We ran r2SCAN+rVV10 on K3Y2UTe6 (C2/m) and found that its m(U) is 2.81 Bohr magnetons. We ran DFT-r2SCAN on Sc6Pd7Al16 (Fm-3m) and found that its m(Sc) is 0.28 Bohr magnetons. When K2BaCu(NO2)6 (Fmmm) is calculated with DFT-r2SCAN, the m(Cu) is 0.56 Bohr magnetons. When AgCr3O9 (C222_1) is calculated with r2SCAN+U, the m(Ag) is -0.11 Bohr magnetons. When Mg7Zr (Fm-3m) is calculated with DFT-r2SCAN, the m(Zr) is 0.71 Bohr magnetons. When Mn2TiS6 (P-3m1) is calculated with r2SCAN+rVV10, the m(Mn) is 3.02 Bohr magnetons. We ran DFT-r2SCAN on FePt3 (Cmmm) and found that its m(Fe) is 3.44 Bohr magnetons. Experimentally, FePt3 (Cu3Au type, Pm-3m) has an ordered moment of 3.3 μB (for Fe, 0 K, saturation moment). We ran r2SCAN+U on sillenite-type Bi12CrO20 and found that its m(Cr) is 1.51 Bohr magnetons. We ran DFT-r2SCAN on Ti2FeCo (Fm-3m) and found that its m(Ti) is -0.55 Bohr magnetons, its m(Fe) is 1.46 Bohr magnetons and its m(Co) is 1.32 Bohr magnetons. When Ni14RuCu (Amm2) is calculated with DFT-r2SCAN, the m(Ru) is 1.20 Bohr magnetons and the m(Cu) is 0.06 Bohr magnetons. We ran DFT-r2SCAN on CrU2Se6 (P2_1/c) and found that its m(Cr) is 2.76 Bohr magnetons and its m(U) is 1.85 Bohr magnetons. When Ta6Cr5Ru (Immm) is calculated with DFT-r2SCAN, the m(Ru) is 0.05 Bohr magnetons.